Computed values

low quartz (silicon dioxide), complex of a nitrogen dopant on an oxygen site and a boron dopant on a silicon site, charge +1, C1 symmetry, local vibrational mode: the 3rd highest of 3, shared by the defect's N and B, in a phonon gap | RPBE at r2SCAN's lattice (remark: its lab check passed, but had no case like this) | harmonic frequency 977 1/cm